Calculated properties

Q: What does r2SCAN+rVV10 give for a substrate-free ZrO$_{2}$ film 6 cation layers thick, cut parallel to the (001) plane of the monoclinic P21/c crystal (1 Hf_Zr in a bare 2×1 cell of 54 Å², dopants in the first cation layer) (remark: not checked against measurements; the k-mesh can miss a band edge)?
A: The ionisation energy (face near the dopants) is 8.14 eV, the ionisation energy (far face) is 8.10 eV, the electron affinity (face near the dopants) is 3.88 eV, the electron affinity (far face) is 3.84 eV and the theoretical band gap (counting any surface states) is 4.26 eV.